Calculated properties

Formula	Space group	System	Theory	Remark	Result	measured
NpRh2Ge2	I4/mmm	-	DFT-LDA	-	density of states N(E) averaged over approximately EF ± 0.2 eV 2.126 states/eV per atom; spin polarization near the Fermi level 77.13 %; maximum site-projected spin moment 3.533 Bohr magnetons	-
Ta2Mn4GeSi	P4/mmm	-	DFT (PBEsol)	-	density of states N(E) averaged over approximately EF ± 0.2 eV 0.967 states/eV per atom; maximum site-projected spin moment 0.183 Bohr magnetons	-
Hf1 Sb1 V1	I4/mmm	(110)-plane biaxial strain: -0.5%	DFT (PBEsol)	-	density of states N(E) averaged over approximately EF ± 0.2 eV 0.550 states/eV per atom; ΔE vs. the undeformed cell 1.028 meV atom⁻¹; average in-plane stress (tensile positive) -1.819 GPa	-
N5 Nb2 Ta2 V1	P-6m2	(0001)-plane biaxial strain: +1.5%	DFT (PBEsol)	-	density of states N(E) averaged over approximately EF ± 0.2 eV 0.123 states/eV per atom; ΔE vs. the undeformed cell 10.68 meV atom⁻¹; average in-plane stress (tensile positive) 11.06 GPa	-
Bi2 Ti3 V1 Zr3	P-62m	-	r2SCAN meta-GGA	-	density of states N(E) averaged over approximately EF ± 0.2 eV 0.922 states/eV per atom	-
Cr1 F2 O1	P4/mmm	-	LAK	not the ground state	density of states N(E) averaged over approximately EF ± 0.2 eV 0.147 states/eV per atom; spin polarization near the Fermi level 100 %; maximum site-projected spin moment 2.252 Bohr magnetons	-
Ga1 Ni2 Ti1	P4/mmm	+1.6% equibiaxial strain in (001), other strain components zero	HSE06 hybrid DFT	-	density of states N(E) averaged over approximately EF ± 0.2 eV 0.517 states/eV per atom; Fermi velocity averaged over the Fermi surface 3.743 10⁵ m/s	-
Co1 Ir1 La1	Imma	20 GPa	DFT-LDA	-	density of states N(E) averaged over approximately EF ± 0.2 eV 0.890 states/eV per atom	-
Ga1 Mg1 Zn2	Pmma	under uniaxial strain of -2% in the [001] direction	r2SCAN+SOC	-	density of states N(E) averaged over approximately EF ± 0.2 eV 0.288 states/eV per atom	-
UNBr	P4/nmm	-	rVV10	doubtful	density of states N(E) averaged over approximately EF ± 0.2 eV 1.185 states/eV per atom; spin polarization near the Fermi level 100 %	-
Se4 Ti1 W1	P2/m	using the HfWSe4 cell parameters	vdW-DF-cx	-	density of states N(E) averaged over approximately EF ± 0.2 eV 0.687 states/eV per atom	-
Pd6 Se1	R-3m	under uniaxial strain of +2% in the [1-100] direction	AM05	doubtful: the average over energy may be far from the value at the Fermi level itself, and can even change the other way	density of states N(E) averaged over approximately EF ± 0.2 eV 0.836 states/eV per atom	-
Al2 La1 Li3	P6/mmm	under uniaxial strain of +0.5% in the [11-20] direction	HSE06 hybrid DFT	doubtful: the cells may differ in a second way, such as a distortion that only some of them made, so their differences needn't come from the stated change	density of states N(E) averaged over approximately EF ± 0.2 eV 0.502 states/eV per atom	-
Cr5 Ta4 V1	P4/mmm	-	DFT (PBEsol)	-	density of states N(E) averaged over approximately EF ± 0.2 eV 0.978 states/eV per atom; shear modulus (VRH average) 59.32 GPa; Young's modulus (Voigt–Reuss–Hill average) 164.2 GPa; C11 383.5 GPa; C12 157.3 GPa; C13 162.4 GPa	-
Zr4P3O	Cmmm	+2.4% shear strain between [001] and [010]	DFT (PBEsol)	-	density of states N(E) averaged over approximately EF ± 0.2 eV 0.515 states/eV per atom; ΔE vs. the undeformed cell 1.428 meV atom⁻¹; shear stress τ 1.190 GPa	-
Ge1 Si1 Ti2 V2	I4mm	-	r2SCAN meta-GGA	-	density of states N(E) averaged over approximately EF ± 0.2 eV 0.512 states/eV per atom	-
B2 C2 Lu1	P4/mbm	-	DFT-LDA	-	density of states N(E) averaged over approximately EF ± 0.2 eV 0.162 states/eV per atom	-
L12 Ni3Al	-	-	HSE06 hybrid DFT	-	density of states N(E) averaged over approximately EF ± 0.2 eV 0.220 states/eV per atom; spin polarization near the Fermi level 19.95 %; shear modulus (VRH average) 86.12 GPa; Young's modulus (Voigt–Reuss–Hill average) 223.1 GPa; C11 240.4 GPa; C12 152.1 GPa	shear modulus 77.8 GPa (L1_2), Young's modulus 200 GPa, C11 223 GPa (L1_2, single crystal, 298 K), C12 148 GPa (γ')
Se5 Sn4	I4/m	-	HSE06 hybrid DFT	-	density of states N(E) averaged over approximately EF ± 0.2 eV 0.390 states/eV per atom	-
MnCo3Pt2Ni2	P-4m2	at 16 GPa	DFT-LDA	-	density of states N(E) averaged over approximately EF ± 0.2 eV 1.300 states/eV per atom; spin polarization near the Fermi level -7.49 %; maximum site-projected spin moment 2.815 Bohr magnetons	-
TlTe2	C2/m	-	r2SCAN meta-GGA	-	density of states N(E) averaged over approximately EF ± 0.2 eV 0.161 states/eV per atom	-
C1 Hf1 Mn1	P-62m	-	DFT-LDA	-	density of states N(E) averaged over approximately EF ± 0.2 eV 0.519 states/eV per atom	-
P1 Se2 Sn2	R-3m	-	HLE17	-	density of states N(E) averaged over approximately EF ± 0.2 eV 0.264 states/eV per atom	-
As1 La1 Rb1	Imm2	-	DFT (PBEsol)	-	density of states N(E) averaged over approximately EF ± 0.2 eV 0.728 states/eV per atom	-